Simulation summary

According to HISS, antisite gallium on the nitrogen sublattice in hexagonal GaN (overall spin moment 2 μB when the defect charge is 0, 1 μB when it is -1) (remark: this method missed its lab check) has a (−1/0) defect level above the top of the valence band of 3.05 eV and a (−1/0) defect level below the bottom of the conduction band of 1.01 eV.
According to DFT (r2SCAN), the N dopant at the O site of amorphous In-Zn-O with cation ratio In:Zn = 1:3 (site: O, original neighbors: In 2.08 Å, In 2.11 Å, Zn 2.15 Å, In 2.35 Å, Fermi level: CBM, reference states: ½N<sub>2</sub> and ½O<sub>2</sub>) (remark: a learned potential made the glass; not checked against measurements, and a related check on crystals missed; a single hole may be bound too weakly; one site in one model) has an energy required to form the defect in charge state 0 of 4.24 eV.
At the r²SCAN-D4//ωB97X-D3(BJ) level, the gas-phase dissociative ionization e⁻ + SiPhCl3 → SiPhCl2⁺ + Cl + 2 e⁻ (remark: not checked against measurements) shows a minimum energy thermochemically required for the reaction at 0 K of 11.47 eV.
According to HSE06+D3(BJ)//r²SCAN+rVV10, Cu6 cluster adsorbed on the clean (-111) surface of monoclinic HfO<sub>2</sub> (non-reacted adsorption configuration) (remark: the same calculation in r2SCAN+rVV10 missed its lab check) has an energy of the heaped or upright form less the flat-lying form of 0.36 eV.
At the HISS + transition-state theory with a kT/h prefactor level, an O vacancy in the near-interface region of amorphous Al<sub>2</sub>O<sub>3</sub> on (001)-oriented bixbyite In<sub>2</sub>O<sub>3</sub> (0.0 Å into the bixbyite In2O3 from interface 1, total charge +1, reaction: H in the O vacancy → the vacancy + H on a nearby anion) (remark: one path at one site in one model; the products have a lower arrangement; not checked against measurements) shows a decadic logarithm of the ZPVE-corrected rate constant of the reverse reaction in s⁻¹ at 125 °C of -1.7 and a decadic logarithm of the ZPVE-corrected rate constant of the reverse reaction in s⁻¹ at 400 °C of 4.5.
According to hybrid DFT (HSE06), a silicon-site vacancy next to substitutional arsenic on the silicon site in 4H-SiC (in the most stable geometry along its diffusion pathway) (remark: a rival form or path lies close; the supercell may bias an open shell's anisotropy; not checked against measurements) has a lowest principal value of the elastic dipole tensor for q = -2, E<sub>F</sub> = E<sub>VBM</sub> (positive = expansive) of 3.1 eV, an intermediate principal double-force moment of the defect (elastic dipole, positive = expansive), charge -2, Fermi level at the top of the valence band of 7.4 eV and a P<sub>1</sub> in the -2 charge state for E<sub>F</sub> = E<sub>v</sub> (elastic dipole principal values ordered P<sub>1</sub> ≥ P<sub>2</sub> ≥ P<sub>3</sub>, positive for dilatation of the crystal) of 14.5 eV.
At the r²SCAN+rVV10 level, the reaction O-H* + Ru(cymene)(chd) → O-Ru(chd)(cymene·H)* (Ru(cymene)(chd) = (1,3-cyclohexadiene)(p-cymene)ruthenium) on a-SiO<sub>2</sub> with an OH site density of 4.1 sites/nm² (simulation cell cross-section 1.45 nm²) (remark: this method missed its lab check on barriers; a lower path may exist; one patch of a glass that a learned potential made; the adsorbed and transition states count from slightly different forms of the surface; the reference surface relaxed to a lower form; the slab has a lower form) shows an E<sub>TS</sub> − E<sub>IS</sub>, with the adsorbed state as initial state (IS) of 1.56 eV.
At the rev-vdW-DF2//r²SCAN+rVV10 level, bis(acetylacetonato)dioxomolybdenum adsorbed on W native oxide, modeled as a-WO<sub>3</sub> with 4.1 OH/nm² (simulation cell cross-section 1.46 nm²) (remark: not checked against measurements; one patch of a glass that a learned potential made) shows a molecular E<sub>ads</sub>, negative for exothermic adsorption of -1.32 eV.
According to scalar-relativistic CCSD(T), an isolated neutral He–La atom pair (lowest-lying state found, measured from the free-atom dissociation limit) (remark: not checked against measurements) has an interaction energy ΔE<sub>int</sub> at 1.4 Å of 7.298 eV, an interaction energy ΔE<sub>int</sub> at 1.5 Å of 5.062 eV, an interaction energy ΔE<sub>int</sub> at 1.6 Å of 3.485 eV, an interaction energy ΔE<sub>int</sub> at 1.8 Å of 1.644 eV, an interaction energy ΔE<sub>int</sub> at 2 Å of 0.815 eV and an interaction energy ΔE<sub>int</sub> at 2.2 Å of 0.463 eV.
According to r²SCAN+rVV10, the reaction AlMe2(OiPr) → C5H12AlO* + H* (by C-H scission, on the surface's metal atoms; AlMe2(OiPr) = isopropoxodimethylaluminium) on clean TiN (100) facet (simulation cell cross-section 1.16 nm²) has a Bader charge on the reacting Ti atom in the transition state of 1.86 e, a Bader charge on the reacting C atom in the transition state of -1.05 e and a Bader charge on the reacting H atom in the transition state of -0.26 e.
At the DFT (r2SCAN) level, a Zn atom (bonded to 4 O; 3.34 Å from the defect) at an O vacancy holding two H (charge 0; as two H on metals; the missing O was bonded to 2 Ga and 1 Zn; nearest metals Ga at 1.7 Å, Zn at 2.0 Å, Ga at 2.0 Å, Ga at 3.1 Å and In at 3.4 Å) in amorphous In-Ga-Zn oxide (In:Ga:Zn = 1:3:2) (remark: such values missed their lab check; a learned potential made the glass; the sign means little, as η is near 1) shows an electric quadrupole interaction constant C_Q(⁶⁷Zn) of -24.0 MHz and a quadrupolar asymmetry of 0.99.
According to DFT (r2SCAN), the CsCl-type NiAl(110) / Si-terminated fluorite CoSi2(111) junction (listed from the bottom up, strained by up to 2.8%, each crystal's close-packed rows turned from the last one's by 9°) (remark: this method missed its lab check; an idealized interface) has a W<sub>adh</sub> for NiAl (bottom)/CoSi<sub>2</sub> (top) of 2.52 J m⁻².
According to optB88-vdW//r²SCAN+rVV10, the reaction Hf(NMe2)4 → Hf(NMe2)3* + NMe2* (Hf(NMe2)4 = tetrakis(dimethylamido)hafnium) at a full inhibitor layer of hexafluoroacetylacetone (enol) (bound by Hhfac → C5HO2F6* + ½ H2; 2.7 per nm²) on bare (111) face of copper (simulation cell cross-section 1.48 nm²) (remark: not checked against measurements; from a constrained structure, not a true saddle; the inhibitors move aside, over an unknown barrier) has a ΔE‡ relative to the separated reactants of 1.11 eV and an E<sub>TS</sub> − E<sub>IS</sub>, with the adsorbed state as initial state (IS) of 1.93 eV.
According to r²SCAN+rVV10, polar orthorhombic (Pca21) HfO2 with Ba on 3.12% of the cation sites and compensating vacancies on 1.56% of the O sites ((111) film at +2% biaxial strain, one quasi-random Hf31BaO63 cell) has a ⟨Z*⟩ of Ba of 2.84 e, a ⟨Z*⟩ of Hf of 5.18 e and a ⟨Z*⟩ of O of -2.59 e.
According to r²SCAN+rVV10, Re adatom on free-standing 1L 1H-MoS<sub>2</sub> with a V_Mo + 3V_S defect complex of adjacent sites, cut from the upper face (remark: this method missed its lab check) has an energy change on moving one Re atom from the bulk to its most stable site of -0.33 eV and a lowest-energy-site energy with respect to an adatom on the pristine monolayer of -6.59 eV.
According to RPBE//rev-vdW-DF2, the dissociation of adsorbed Al(CH<sub>3</sub>CH(CH<sub>2</sub>)CH<sub>3</sub>) into adsorbed Al and adsorbed CH<sub>3</sub>CH(CH<sub>2</sub>)CH<sub>3</sub> on the Al-terminated Al<sub>3</sub>Ta(110) surface (remark: this method puts whole depositions too far uphill) has a reaction energy for separately adsorbed reactants and products of -0.05 eV.